Formula; Space group; System; expt.; Functional; Remark; Result
VPt2Ag; P4/mmm; -; -; DFT-PBEsol; -; "density of states within about 0.2 eV of the Fermi level 0.698 states/eV per atom; mean Fermi velocity 4.766 10⁵ m/s; shear modulus (Hill average) 86.17 GPa; Young's modulus (Hill average) 227.8 GPa; elastic constant C11 388.7 GPa; elastic constant C12 109.7 GPa"
Sr2CaGaN3; P4/mmm; +3.6% shear strain between [110] and [001]; -; DFT-PBEsol; without LO-TO splitting; highest zone-center phonon frequency 807 cm⁻¹
PtNi5; P-6m2; -1.5% biaxial strain in the (0001) plane; -; DFT-HSE06; doubtful: the run may have ended in a false, metastable or unconverged electronic or spin state; net magnetic moment 0.81 μB per atom
Mg2CdO3; P-3m1; +1.6% biaxial strain in the (10-10) plane; -; DFT-r2SCAN; doubtful; lattice thermal conductivity along the c axis at 300 K 6.504 W/(m K)
ordered Sn0.25Si0.25Ge0.5; R3m; -1.5% biaxial strain in the (0001) plane; -; DFT-PBEsol; -; "density of states within about 0.2 eV of the Fermi level 0.073 states/eV per atom; energy relative to the unstrained cell 5.196 meV/atom; mean in-plane stress, positive in tension -2.174 GPa"
ferroelectric LiNbO3; R3c; -; band gap = 4.0 eV (trigonal); HSE06@PBE; -; calculated band gap 5.45 eV
LuLi2GaS4; I-4; -; -; DFT-r2SCAN; without LO-TO splitting; highest zone-center phonon frequency 358 cm⁻¹
ZrRh2Li; P4/mmm; +1.2% shear strain between [110] and [001]; -; DFT-r2SCAN; -; "mean distance to the nearest neighbour 2.692 Å; shortest distance from Zr to its first shell of neighbours 2.692 Å; longest distance from Zr to its first shell of neighbours 2.944 Å"